DFT results

With LAK on r2SCAN geometries, we obtain for an O atom (bonded to 1 In and 3 Ga; to 1 In and 2 Ga without the defect; 2.40 Å from the defect) at interstitial H (charge -1; as H on metal; nearest metals Ga at 1.7 Å, Zn at 1.8 Å, Ga at 2.5 Å, In at 2.9 Å and In at 3.2 Å) in amorphous phase of InGaZnO4 (3 K/ps quench) (remark: such values missed their lab check; a learned potential made the glass; usually not the lowest form at this charge) a C_Q (e²qQ/h) of ¹⁷O of -3.58 MHz.